First-principles data

Formula, Symmetry, Case, Functional, Result
Ru1 Ti2 Zn1, "P4/mmm, tetragonal", "neutral Zn monovacancy, 32-atom cell", WC, density of states within about 0.4 eV of the Fermi level 0.673 states/eV per atom
Fe2 Mn1 Ni3, "Amm2, orthorhombic", -, BEEF-vdW, computed band gap 0.00 eV